{"compound": "ZnGe(NH3)2S3", "space_group": "R3", "system": "(10-11) surface", "method": "DFT-r2SCAN", "remark": "perhaps lowered by a distortion", "surface energy σ [J/m²]": 0.28}